When AgIn2NiBiSb in C2, monoclinic is calculated with DFT (LDA), the volume is 20.9 Å³/atom.
When AlTeAt in P-1, triclinic is calculated with r2SCAN+D3(BJ), the ω_max(Γ) of the simulation cell is 383.6 cm^-1.
We ran DFT-r2SCAN on RhCd2 in P4/mmm, tetragonal and found that its volumetric mass density is 8.763 g/cm^3, its average nearest-neighbor distance is 2.724 Å, its cell length a is 4.527 Å, its unit-cell edge length c is 3.031 Å and its average bond length from Cd to its 4 closest atoms is 2.724 Å.
When CuO in P42/mmc, tetragonal (+4.5% (100) biaxial strain, out-of-plane dimension fixed) is calculated with DFT-HSE06, the minimum optical phonon frequency ω_min at the Γ point (imaginary modes negative) is 167.1 cm^-1.
When Y2O2Te in I4/mmm (-0.8% biaxial strain in the (110) plane) is calculated with HSE06+BSE, the binding energy Eb of the lowest-energy direct exciton is 0.408 eV, the EX (lowest bright state) is 2.667 eV and the RI at 589 nm (incl. excitons) is 2.984.
When thortveitite-type In2Ge2O7 in C2/m (+1.5% biaxial strain in the (001) plane, other dimensions held) is calculated with DFT-r2SCAN, the average nearest-neighbor distance is 1.826 Å and the shortest bond length from In to its first coordination sphere is 2.153 Å.
When Li2PbSnS2Se2 in C2, monoclinic is calculated with DFT-PBEsol (remark: doubtful), the directional harmonic mean hole mass ⟨1/mh*⟩⁻¹ is 0.779 m_e.
When TiTe2Se in P21/m, monoclinic is calculated with DFT-r2SCAN, the mean density of states in a window of roughly ±0.4 eV centred on EF is 0.262 states/eV per atom.